{"formula": "reaction Mo(CH2CHCH2)Cp(CO)* → MoCp(CO)* + CH2CHCH2* on Mo(110)", "xc": "harmonic transition-state theory on rev-vdW-DF2", "remark": "this method missed its lab check on barriers; close to its periodic image, so may depend on the cell's size", "log10 of the reverse reaction rate per site in s⁻¹ at unit coverages and 300 °C": 5.3}